At the r2SCAN+rVV10 level, amorphous silicon potassium oxide (Si0.79K0.21O1.685) (remark: a learned potential made the glass; this method failed its lab check; its conductivities tend to be low) shows a harmonic Allen-Feldman heat conductivity at 300 K of 0.789 W/(m·K) and a 300 K thermal diffusivity of 0.469 mm²/s.